Simulation summary

compound & case & theory & Hf-O Wiberg bond order (bond to the leaving group) \\
\hline
first transition state for Hf-O bond cleavage by F⁻ in the HfO$_{2}$ cluster model Hf(OH)$_{3}$-OHf(OH)$_{3}$ in water & 3 further explicit waters, etchant at 1 mol/L, a path on which the metal first binds the new group; at this point: Hf-F forms & ωB97M-V/SMD//B3LYP-D4 & 0.45 \\
transition state in the aqueous cleavage of the Hf-O bond of Hf(OH)3-OTi(OH)3 (a cluster model of doped or mixed HfO2) by acid hydrolysis with H3O⁺ & 3 further explicit waters, etchant at 1 mol/L, hydrolysis; at this point: Hf-O breaks & ωB97M-V/SMD//B3LYP-D4 & 0.12 \\